Simulation summary

When ZrCl4 (space group I41/amd) is calculated with r²SCAN+rVV10, the total magnetic moment per atom is 0.00 μB/atom.

We ran r2SCAN on LiMgPS4 (space group I-4) and found that its total magnetic moment per atom is 0.00 μB/atom.

We ran r2SCAN on the Rh-Be compound RhBe₂ (space group I4/mmm, no. 139) and found that its total magnetic moment per atom is 0.00 μB/atom.

We ran r²SCAN+rVV10 on UV2O8 (space group Pnma) and found that its total magnetic moment per atom is 0.00 μB/atom.

When BaCa3Zr4O12 (space group Im-3) is calculated with r2SCAN, the total magnetic moment per atom is 0.00 μB/atom.

We ran PBEsol on the Ag-Al compound AgAl₂ (space group I4/mmm, no. 139) and found that its total magnetic moment per atom is 0.00 μB/atom.

When ZrBeB (space group P63/mmc) is calculated with r²SCAN+rVV10, the total magnetic moment per atom is 0.00 μB/atom.

When Li₄Sr₃Ge₂N₆ (space group C2/m, no. 12) is calculated with r2SCAN, the total magnetic moment per atom is 0.00 μB/atom.

We ran HSE06 on K₂(ClF₄)(HF₂) (space group C2/m, no. 12) and found that its total magnetic moment per atom is 0.00 μB/atom.

We ran r2SCAN on NaBeBO3 (space group P63/m) and found that its total magnetic moment per atom is 0.00 μB/atom.

We ran r²SCAN+rVV10 on the hafnium sulfide HfS₂ (space group Pca2₁, no. 29) and found that its total magnetic moment per atom is 0.00 μB/atom.

We ran r²SCAN+rVV10 on KBrF4 (space group I4/mcm) and found that its total magnetic moment per atom is 0.00 μB/atom.

We ran r2SCAN on CsSi₂P₃ (space group P4̄m2, no. 115) and found that its total magnetic moment per atom is 0.00 μB/atom.

When the molybdenum rhenium aluminum silicide Mo₂ReAlSi₅ (space group I4mm, no. 107) is calculated with r2SCAN, the total magnetic moment per atom is 0.00 μB/atom.

We ran r²SCAN+rVV10 on the Ca-Au-Bi compound CaAuBi (space group P6₃mc, no. 186) and found that its total magnetic moment per atom is 0.00 μB/atom.

When Pb2Sc2O5 (space group Pbam) is calculated with r2SCAN, the total magnetic moment per atom is 0.00 μB/atom.